First-principles data

With DFT-LDA, we obtain for Pt4BiSb3Se4 (Cm) (remark: doubtful: it includes the strain energy of another functional's geometry) a mixing enthalpy with respect to Pmn21 PtSbSe and Pmn21 PtBiSe of -1.954 meV atom⁻¹.